Computed values

Q: What does GFN1-xTB (tight binding) give for FeTi$_{2}$S$_{2}$Se$_{2}$ (C2/m, no. 12) (under 5 GPa pressure) (remark: doubtful: it relaxed to a cell whose proportions differ from the given one's by over 8%)?
A: The DOS within ~0.2 eV of E$_{F}$ is 1.870 states/eV per atom.

Q: What does PW91 give for LuNi2 Laves phase (Fd-3m) (+0.8% uniaxial strain along [001])?
A: The DOS within ~0.2 eV of E$_{F}$ is 0.677 states/eV per atom.

Task: estimate the PBEsol result for Ti$_{3}$In$_{2}$Ga$_{3}$ (P$\bar{6}$m2, no. 187).
Answer: DOS within ~0.2 eV of E$_{F}$ 0.726 states/eV per atom

Task: estimate the MS2 result for Mn$_{3}$Ni$_{3}$AsP$_{2}$ (P$\bar{6}$, no. 174).
Answer: DOS within ~0.2 eV of E$_{F}$ 0.559 states/eV per atom, electron spin polarization in an energy window around E$_{F}$ -25.35 % and maximum local spin moment 2.599 μB

Q: What does PBEsol give for Ba$_{2}$HfVS$_{6}$ (P$\bar{3}$m1, no. 164) (remark: doubtful)?
A: The DOS within ~0.2 eV of E$_{F}$ is 0.332 states/eV per atom, the electron spin polarization in an energy window around E$_{F}$ is 48.14 % and the maximum local spin moment is 0.367 μB.

Q: What does LDA give for tellurium (Pm$\bar{3}$m, no. 221) (under 3 GPa pressure)?
A: The DOS within ~0.2 eV of E$_{F}$ is 0.537 states/eV per atom.

Task: estimate the vdW-DF-C09 result for Co$_{6}$AgNi (P$\bar{6}$m2, no. 187).
Answer: DOS within ~0.2 eV of E$_{F}$ 0.846 states/eV per atom, electron spin polarization in an energy window around E$_{F}$ -64.66 % and maximum local spin moment 1.653 μB

Q: What does PBE give for NbW5 (Cmmm)?
A: The DOS within ~0.2 eV of E$_{F}$ is 0.417 states/eV per atom.

Q: What does r²SCAN give for Ga$_{2}$S$_{2}$Se (P$\bar{3}$m1, no. 164) (under 1 GPa pressure)?
A: The DOS within ~0.2 eV of E$_{F}$ is 0.287 states/eV per atom.

Q: What does MS2 give for La$_{2}$MnAlO$_{6}$ (P4/mmm, no. 123) (remark: doubtful: the run may have ended in a false, metastable or unconverged electronic or spin state)?
A: The DOS within ~0.2 eV of E$_{F}$ is 0.200 states/eV per atom, the electron spin polarization in an energy window around E$_{F}$ is -92.40 % and the maximum local spin moment is 1.789 μB.

Q: What does LDA give for FePt$_{2}$Ni$_{5}$ (P4/mmm, no. 123) ((001) in-plane biaxial strain of +1.5%, no out-of-plane cell relaxation)?
A: The DOS within ~0.2 eV of E$_{F}$ is 1.350 states/eV per atom, the electron spin polarization in an energy window around E$_{F}$ is -55.90 % and the maximum local spin moment is 2.928 μB.

Q: What does PBEsol give for HfZrN2 (P-6m2) (+2.25% biaxial strain in the (10-10) plane, other dimensions held)?
A: The DOS within ~0.2 eV of E$_{F}$ is 0.281 states/eV per atom, the strain energy per atom is 22.91 meV/atom and the average of the two in-plane principal stresses (tension taken as positive) is 13.57 GPa.